Computed values

rVV10 run on HfZrSe3Te in P3m1 (remark: without LO-TO splitting) finished: highest phonon wavenumber at q = 0 (without LO–TO splitting) = 238 cm⁻¹
PET-OMat-S (machine-learned potential) run on Hg₂GeSiAs₄ in I4̄, +1% [001] uniaxial strain (remark: without LO-TO splitting) finished: highest phonon wavenumber at q = 0 (without LO–TO splitting) = 343 cm⁻¹
Stillinger-Weber (force field) run on HgZn₄Te₅ in R3m (remark: without LO-TO splitting) finished: highest phonon wavenumber at q = 0 (without LO–TO splitting) = 275 cm⁻¹
GGA-PBEsol run on Ba4N2HCl in R-3m, on the lattice of Sr4N2HCl (remark: without LO-TO splitting) finished: highest phonon wavenumber at q = 0 (without LO–TO splitting) = 925 cm⁻¹
r²SCAN+D4 run on perovskite BiInO₃ in Pna2₁, +2.4% (001) biaxial strain (remark: without LO-TO splitting) finished: highest phonon wavenumber at q = 0 (without LO–TO splitting) = 581 cm⁻¹
HSE run on CaAg2SiS3Se in P1 (remark: without LO-TO splitting) finished: highest phonon wavenumber at q = 0 (without LO–TO splitting) = 520 cm⁻¹
GGA-PBEsol run on In₂CH₂ in P3̄m1 (remark: without LO-TO splitting) finished: highest phonon wavenumber at q = 0 (without LO–TO splitting) = 1741 cm⁻¹
r²SCAN run on Ti₆Cd₂Cu in Fmmm, +1.5% [010] uniaxial strain (remark: without LO-TO splitting) finished: highest phonon wavenumber at q = 0 (without LO–TO splitting) = 284 cm⁻¹